Simulation summary

At the PBE level, VMnN2 (space group No. 166) shows a net magnetization of 0.83 Bohr magnetons per atom.

At the r2SCAN level, ordered Hg0.5Zn0.5S (space group No. 156) (+3% biaxial strain in the (11-20) plane) shows a mean atomic volume of 23.4 Å^3/atom.

According to PBEsol, HfNiSi2 (space group Pmm2) has a mean atomic volume of 14.5 Å^3/atom.

According to LDA, TaNiH (space group Cm) (on the lattice of TaVH) has a density of states within about 0.2 eV of the Fermi energy of 0.660 states/eV per atom and an avg. Fermi velocity vF of 3.345 10⁵ m/s.

According to PBE, ordered Hg0.25Zn0.75S (space group No. 156) (+0.75% biaxial strain in the (0001) plane) has a mean atomic volume of 22.0 Å^3/atom.

According to PET-MAD-S 1.6 (machine-learned potential), VNbCP (space group P-6m2) (-2.4% biaxial strain in the (10-10) plane, other dimensions held) has a strain energy of 25.73 meV atom⁻¹ and an average in-plane normal stress (+ tensile, − compressive) of -14.54 GPa.

At the r2SCAN level, Mg3GeO4 (space group No. 8) shows a calculated minimum direct energy gap of 3.085 eV.

At the r2SCAN level, Cd5S2Se2Te (space group No. 119) (-4.5% uniaxial strain along [001]) shows a mean atomic volume of 28.3 Å^3/atom.